Calculated properties

GaRh6Ta (P4/mmm, tetragonal)
functional: r²SCAN-L
density of states N(E) averaged over approximately EF ± 0.2 eV: 0.710 states/eV per atom

AgCu8 (C2/m)
functional: DFT-LDA
remark: doubtful
density of states N(E) averaged over approximately EF ± 0.2 eV: 0.302 states/eV per atom

Cu2Te (C2/m, monoclinic)
functional: DFT-LDA
density of states N(E) averaged over approximately EF ± 0.2 eV: 0.227 states/eV per atom

Co4AgNi (P-6m2)
functional: HSEsol
density of states N(E) averaged over approximately EF ± 0.2 eV: 0.261 states/eV per atom
spin polarisation of the electronic states near the Fermi level: -15.95 %
largest local spin magnetic moment μ_spin: 2.200 μB

SmAgTe2 (R-3m)
functional: rMS-RPBEl
density of states N(E) averaged over approximately EF ± 0.2 eV: 1.319 states/eV per atom
⟨vF⟩: 1.665 10⁵ m/s
spin polarisation of the electronic states near the Fermi level: 76.77 %
largest local spin magnetic moment μ_spin: 5.324 μB

Nb7Pb (I4/mmm, tetragonal)
functional: AM05
density of states N(E) averaged over approximately EF ± 0.2 eV: 1.163 states/eV per atom

CoPd (R-3m), at 6 GPa
functional: PBEsol+SOC
density of states N(E) averaged over approximately EF ± 0.2 eV: 1.042 states/eV per atom
largest local spin magnetic moment μ_spin: 1.856 μB
maximum absolute m_orb over all atomic sites: 0.096 μB
experimental value: CoPd (phase not stated) at ambient pressure: ordered moment 2 μB (for Co, neutron diffraction)

C3Ge3Si4 (Cm, monoclinic), under 4 GPa
functional: GFN1-xTB (tight binding)
remark: doubtful: the k-mesh, or the interpolation on it, may be too coarse
density of states N(E) averaged over approximately EF ± 0.2 eV: 0.052 states/eV per atom

Mn2NNiPt (P4/mmm, tetragonal), under 10 GPa
functional: DFT-LDA
density of states N(E) averaged over approximately EF ± 0.2 eV: 0.988 states/eV per atom
spin polarisation of the electronic states near the Fermi level: 17.93 %
largest local spin magnetic moment μ_spin: 2.689 μB

CoPd4RuSi3 (Amm2, orthorhombic)
functional: r2SCAN meta-GGA
density of states N(E) averaged over approximately EF ± 0.2 eV: 0.677 states/eV per atom

AuCuY2 (Pmc21, orthorhombic)
functional: HSEsol
density of states N(E) averaged over approximately EF ± 0.2 eV: 0.503 states/eV per atom

Al2NO (R-3m)
functional: DFT-LDA
density of states N(E) averaged over approximately EF ± 0.2 eV: 0.276 states/eV per atom
⟨vF⟩: 6.102 10⁵ m/s

Al5NbW2 (I4/mmm, tetragonal), at the lattice parameters of Ti2NbAl5
functional: DFT (PBEsol)
density of states N(E) averaged over approximately EF ± 0.2 eV: 0.617 states/eV per atom
Hill-averaged shear modulus GH: 56.81 GPa
E_VRH: 151.5 GPa
elastic stiffness coefficient c11: 186.7 GPa
elastic stiffness coefficient c12: 166.4 GPa
elastic stiffness coefficient c13: 106.3 GPa

orthorhombic SnTi3, biaxially strained by -1.5% in the (001) plane
functional: vdW-DF-cx
density of states N(E) averaged over approximately EF ± 0.2 eV: 0.952 states/eV per atom
E_strained − E_unstrained: 6.125 meV atom⁻¹
average in-plane normal stress (+ tensile, − compressive): -3.857 GPa

W2CoIrSi2 (R-3m)
functional: r2SCAN meta-GGA
density of states N(E) averaged over approximately EF ± 0.2 eV: 0.590 states/eV per atom

TaTe2 (R3m, rhombohedral), under 6 GPa
functional: BEEF-vdW
density of states N(E) averaged over approximately EF ± 0.2 eV: 0.870 states/eV per atom
⟨vF⟩: 2.696 10⁵ m/s
Hill-averaged shear modulus GH: 36.93 GPa
E_VRH: 93.79 GPa
elastic stiffness coefficient c11: 136.3 GPa
elastic stiffness coefficient c12: 50.90 GPa